Computed values

Crystal & System & Method & Remark & Result \\
\hline
a-InGaZnO$_4$ (cooling rate 270 K/ps) & In atom (bonded to 5 O at 2.04 to 2.25 Å), no defects, quench #3 & HSE06 on r2SCAN geometries & such values missed their lab check, which had only other elements; a learned potential made the glass & ¹¹⁵In nuclear quadrupole coupling constant (C_Q) -224 MHz \\
m-HfO$_2$ (011) slab in vacuum (P21/c, 8 cation layers) & 3 O replaced by 2 F apiece on each surface per 37 Å² cell & r2SCAN+rVV10 & not checked against measurements & interlayer spacing between cation layers 1 and 2 (numbered from the surface, averaged over both faces) 1.698 Å; interlayer spacing between cation layers 2 and 3 (numbered from the surface, averaged over both faces) 2.067 Å; interlayer spacing between cation layers 3 and 4 (numbered from the surface, averaged over both faces) 1.536 Å; interlayer spacing between cation layers 4 and 5 (numbered from the surface, averaged over both faces) 2.124 Å \\
otherwise H-covered Si(001)-2×1 & reaction NH3(g) → NH2* + H* (dissociative adsorption) at the two atoms of one dimer (bare Si and bare Si), 2.36 nm² cell & RPBE//r2SCAN+rVV10 & not checked against measurements & E$_{ads}$ before reaction (negative = bound) -0.92 eV; reaction energy ΔE, separated reactants → product -1.85 eV \\
Mo(110), with half a layer of O in threefold hollows (2×1) & surface Mo atom (bonded to H, O and 10 Mo; 1.1 Å below the adsorbate-free surface's top heavy atom) beside reacted acetylacetone (enol) (split into C5H7O2 (on Mo) and H (on Mo)), coverage 0.89 per nm² & PBEsol ΔSCF on r2SCAN+rVV10 geometries & its lab check passed, but had no case like this; other products may be lower & Mo 3d5/2 BE (vs. E$_F$, one-point calibration to experiment) 228.07 eV; XPS chemical shift of Mo 3d5/2 from the substrate component 0.18 eV \\